Simulation summary

Within GAM, Ti4Cu2O (space group No. 227) (remark: doubtful: it includes the strain energy of another functional's geometry) is found to have a formation energy from the elements of -0.63 eV per atom. V substituting for Zr in Zr3Zn3N (space group Fd-3m) (1 in 12) was studied in HSE06, where its DOS within ~0.4 eV of E_F equals 0.482 states/eV per atom. FePd4Co3Pt (space group Cm) was studied in MACE-MPA-0 (machine-learned potential), where its formation energy from the elements equals 0.00 eV per atom. Within LDA, a neutral aluminum interstitial in Ga2Al5As7 (space group No. 44) (28-atom cell, from the pure elements) (remark: doubtful: it includes the strain energy of another functional's geometry) is found to have an E_form of 2.76 eV. The (100) surface of CaNi2SiAs (space group I4mm) (7.9 Å film) was studied in r2SCAN-L, where its work function φ equals 4.07 eV. Within r2SCAN, the (010) surface of Hf3Mo2Pd (space group Cmmm) (6.9 Å film) is found to have a surface energy σ of 2.65 J/m². Ga substituting for Zn in TaRh2Zn (space group I4/mmm) (1 in 8) was studied in r2SCAN, where its substitution energy equals -0.34 eV. MgYAl4 (space group No. 71) was studied in PBEsol, where its volume per atom equals 19.5 A^3/atom. Within PBEsol, Yb5Si3 (space group P63/mcm) is found to have a lowest Γ-point phonon frequency excluding acoustic modes (imaginary reported as negative) of 19.75 1/cm. Ag substituting for Mg in MgHfAl2 (space group P4/mmm) (1 in 8) was studied in OFR2 (remark: doubtful: it includes the strain energy of another functional's geometry), where its substitution energy equals -0.21 eV. A neutral titanium antisite on the tin site (site 1 of 2) in TiSn2PtSe8 (space group No. 1) (24-atom cell, from the pure elements) was studied in HSE06 (remark: doubtful: it includes the strain energy of another functional's geometry), where its E_form equals -1.74 eV. Within SevenNet-0+D3(BJ) (machine-learned potential), CsRb3Li4Si2O8 (space group No. 1) is found to have a transverse elastic wave velocity in the polycrystal of 2.486 km/s and a θ_D from the mean sound velocity of 337.9 K.